Calculated properties

| Compound | Case | Functional | Remark | Excess stress per surface in the direction of the 5.06 Å cell edge (positive values tensile) [N/m] | Surface excess stress per side of the slab, at right angles to the 5.06 Å cell axis (negative if compressive) [N/m] | Magnitude of the shear component of the excess stress per face along the 5.06 Å axis [N/m] |
|---|---|---|---|---|---|---|
| antipolar Pbca Hf0.5Zr0.5O2 (010) slab in vacuum (2 cation layers) | indices based on a 10.0 × 5.2 × 5.1 Å unit cell, layered Hf/Zr ordering, bare surfaces | r2SCAN+rVV10 | not checked against measurements; the film left that phase as it relaxed, and what it became depends on the search | -1.55 | -3.51 | 0.00 |
| vacuum-separated ZrO2 (101) slab containing 8 cation planes and constructed from the non-centrosymmetric orthorhombic structure (space group Pca2_1) | polar axis along c, 3 H2O adsorbed on each surface per 37 Å² cell | r2SCAN+rVV10 | not checked against measurements; includes the effect of the field from its faces' net charge; it may have no barrier to the lower form; only metastable | -0.96 | -0.70 | 0.50 |